Task: estimate the RPBE on r2SCAN geometries result for Re substituting for Ru at the (101̄2) coherent twin boundary in Ru (space group P6₃/mmc) (remark: not checked against measurements).
Answer: segregation energy E_seg at the fault-plane site with the smaller atomic volume, negative if segregation is favourable -0.018 eV